Task: estimate the scalar-relativistic r2SCAN result for a pair of neutral Br and Sr atoms in vacuum (unrestricted formalism, lowest electronic state obtained).
Answer: expectation value of S² (1.3 Å apart) 3.75, expectation value of S² (1.4 Å apart) 0.76, expectation value of S² (1.5 Å apart) 0.75, expectation value of S² (1.6 Å apart) 0.75, expectation value of S² (1.8 Å apart) 0.75 and expectation value of S² (2 Å apart) 0.75